DFT results

Formula	System	Functional	Remark	Result
a Si dangling bond (backed by two O and one Si) with added SH near the interface of SiO2 on Si(001) (model 2)	0.9 Å into the amorphous SiO2 from interface 1	HSE	one site in one model; a nearby site is lower; a lower state of another sort isn't counted; the site was built around H, so may be tight; a lower structure may be missing; its depth differs with its charge; not checked against measurements	free-radical SH binding energy (positive for binding), total charge 0 unchanged 3.37 eV
Si_2O≡Si• dangling bond with added SH, near the HfSiO4/Si(001) interface	0.6 Å into the silicon from its lower (001) interface with HfSiO4 (interface 2)	r²SCAN	one site in one model; the site was built around H, so may be tight; a lower structure may be missing; not checked against measurements	free-radical SH binding energy (positive for binding), total charge 0 unchanged 2.77 eV; E_bind (> 0 for bound) with respect to free SH•, EF at VBM(Si) 2.68 eV; energy to remove the bound SH as a free radical, with EF at mid-gap of Si 2.77 eV; E_bind (gas-phase SH radical reference, >0 = bound), EF = E_CBM of Si 2.77 eV